Simulation summary

Cd4SeS3 (P-4m2) by r2SCAN+rVV10 → shear modulus 16 GPa, Young's modulus 43 GPa